DFT (r2SCAN) run on Nb₄AlN₅(101̄2) surface (No. 194) finished: surface energy σ = 2.96 J m-2
r2SCAN+rVV10 run on MoRe16OsAs42 (Cm), (100) surface finished: surface energy σ = 1.07 J m-2